DFT results

Formula  Space group  Case  Theory  Remark  Result
Mg2ScPd3  P4/mmm, No. 123  +3% uniaxial deformation along [110]  rev-vdW-DF2  doubtful  E(ε) − E(0) 5.817 meV/atom
YAu2Si2  I4/mmm, No. 139  +6.75% shear deformation between [110] and [001]  PET-MAD-S 1.6 (machine-learned potential)  -  E(ε) − E(0) 10.04 meV/atom; shear component of the stress tensor 2.700 GPa
Sr2ZnO3  Pnma, No. 62  (100)-plane biaxial strain: +2%, cell clamped out of plane  MACE-MPA-0 (machine-learned potential)  -  E(ε) − E(0) 6.225 meV/atom; average in-plane stress (tensile positive) 3.071 GPa
WAl5  R32, No. 155  ε = +3.6% along [1-100], all other strain components zero  EAM (force field)  doubtful: it relaxed to a cell whose proportions differ from the given one's by over 8%  E(ε) − E(0) 5.624 meV/atom; uniaxial stress (tension positive) 2.389 GPa
K2HfCl2I4  C2/m, No. 12  +1.2% uniaxial deformation along [001]  DFT (r2SCAN)  -  E(ε) − E(0) 0.334 meV/atom; uniaxial stress (tension positive) 0.230 GPa
LiScPtSn  F-43m, No. 216  (001) in-plane biaxial strain of +1%  MACE-MPA-0 (machine-learned potential)  -  E(ε) − E(0) 1.120 meV/atom; average in-plane stress (tensile positive) 1.048 GPa
MgTe  F-43m  -3.6% uniaxial strain along [001], other dimensions held  DFT (LDA)  -  E(ε) − E(0) 6.490 meV/atom; uniaxial stress (tension positive) -1.787 GPa
In4TeSe2S  Cm, No. 8  (100) in-plane biaxial strain of -3%  r²SCAN+D3(BJ)  -  E(ε) − E(0) 14.92 meV/atom; average in-plane stress (tensile positive) -2.728 GPa
bismuthinite (Bi2S3)  Pnma  +1.2% shear strain between [010] and [100]  HSE06+D3  -  E(ε) − E(0) 0.063 meV/atom; shear component of the stress tensor 0.048 GPa
TiTaNi2Al4  Pmm2  -3% uniaxial strain along [001]  EAM (force field)  doubtful: it relaxed to a cell whose proportions differ from the given one's by over 8%  E(ε) − E(0) 2.750 meV/atom; uniaxial stress (tension positive) -2.023 GPa
Sn2GeSi5  P3m1, No. 156  (0001) in-plane biaxial strain of -0.8%  hybrid DFT (HSE06)  -  E(ε) − E(0) 1.743 meV/atom; average in-plane stress (tensile positive) -1.488 GPa
Zn3CoN  P4/mmm, No. 123  +2% uniaxial deformation along [001]  SevenNet-0 (machine-learned potential)  -  E(ε) − E(0) 2.495 meV/atom; uniaxial stress (tension positive) 3.297 GPa
Sr4As2ClBr  P2/m  +1% biaxial strain in the (100) plane  DFT (r2SCAN)  -  E(ε) − E(0) 1.353 meV/atom; average in-plane stress (tensile positive) 0.664 GPa
LN-type ZnTiO3  -  (0001) in-plane biaxial strain of +3%  rigid-ion Morse (force field)  -  E(ε) − E(0) 21.59 meV/atom; average in-plane stress (tensile positive) 10.94 GPa
Li3Tl2Br5  C2/m, No. 12  (001) in-plane biaxial strain of +1%  MACE-MPA-0 (machine-learned potential)  -  E(ε) − E(0) 0.610 meV/atom; average in-plane stress (tensile positive) 0.331 GPa
Na2PbI4  Cmmm, No. 65  (001) in-plane biaxial strain of -1.2%  DFT (PBEsol)  -  E(ε) − E(0) 0.736 meV/atom; average in-plane stress (tensile positive) -0.269 GPa
Na2PdH6  Fm-3m  +3% uniaxial strain along [001]  PET-MAD-S 1.6 (machine-learned potential)  -  E(ε) − E(0) 1.333 meV/atom; uniaxial stress (tension positive) 1.299 GPa
Cd2Zn3O5  Cm, No. 8  +2.4% uniaxial deformation along [100]  DFT (PBEsol)  -  E(ε) − E(0) 2.743 meV/atom; uniaxial stress (tension positive) 2.805 GPa
AlBAs2  P-4m2, No. 115  (001)-plane biaxial strain: +1.5%, cell clamped out of plane  DFT (PBEsol)  -  E(ε) − E(0) 5.279 meV/atom; average in-plane stress (tensile positive) 3.054 GPa
B19 WIr  -  (010) in-plane biaxial strain of -1.5%  SevenNet-0 (machine-learned potential)  -  E(ε) − E(0) 8.588 meV/atom; average in-plane stress (tensile positive) -5.679 GPa
B1 CdS  -  (111) in-plane biaxial strain of +3%  DFT (r2SCAN)  -  E(ε) − E(0) 14.17 meV/atom; average in-plane stress (tensile positive) 3.827 GPa
Mg2BrI3  Pm, No. 6  ε = +3% along [010], all other strain components zero  rVV10  -  E(ε) − E(0) 4.038 meV/atom; uniaxial stress (tension positive) 1.288 GPa
alpha-PtO2  P63mc, No. 186  (0001) in-plane biaxial strain of +1%  PET-OMat-S+D3(BJ) (machine-learned potential)  -  E(ε) − E(0) 3.055 meV/atom; average in-plane stress (tensile positive) 4.096 GPa
Cs3TlF4  R3m, No. 160  (0001) in-plane biaxial strain of +1%  TM  -  E(ε) − E(0) 0.239 meV/atom; average in-plane stress (tensile positive) 0.298 GPa
Ba4SeTe3  Cmmm, No. 65  (001) in-plane biaxial strain of +0.8%  SevenNet-0 (machine-learned potential)  -  E(ε) − E(0) 0.296 meV/atom; average in-plane stress (tensile positive) 0.143 GPa
Al3P2As  I-4m2, No. 119  (001) in-plane biaxial strain of +1.5%  Hartree-Fock  -  E(ε) − E(0) 3.902 meV/atom; average in-plane stress (tensile positive) 2.282 GPa
AlSb  -  +0.75% shear deformation between [110] and [001]  DFT (PBEsol)  -  E(ε) − E(0) 0.192 meV/atom; shear component of the stress tensor 0.279 GPa
MnFe2Si  Fm-3m  -0.75% uniaxial strain along [001]  PET-OMat-S (machine-learned potential)  -  E(ε) − E(0) 0.474 meV/atom; uniaxial stress (tension positive) -1.838 GPa
Cu2ZnGeTe4  I-4  +2% uniaxial strain along [100]  vdW-DF3-opt2  -  E(ε) − E(0) 1.148 meV/atom; uniaxial stress (tension positive) 0.811 GPa
LiScAlBiO6  R3, No. 146  -3% uniaxial deformation along [1-100]  AM05  -  E(ε) − E(0) 5.778 meV/atom; uniaxial stress (tension positive) -5.526 GPa
LiLa2CuO2S2  P-4m2, No. 115  (100) in-plane biaxial strain of +1.6%  DFT (PBEsol)  -  E(ε) − E(0) 4.256 meV/atom; average in-plane stress (tensile positive) 2.524 GPa
NaBrF2  P63/mmc, No. 194  -1% uniaxial deformation along [0001]  DFT (PBEsol)  -  E(ε) − E(0) 0.305 meV/atom; uniaxial stress (tension positive) -0.527 GPa